DFT results

an optimally tuned hybrid (PBE-based, with a spin-orbit correction) predicts that Ag2HgGeS4 (No. 7) has a computed band gap indirectness (E_dir − E_g) from the optimally tuned hybrid of 0.00 eV. DFT-PBEsol predicts that Mo2Si (No. 140) has an enthalpy of formation of -0.36 eV/atom.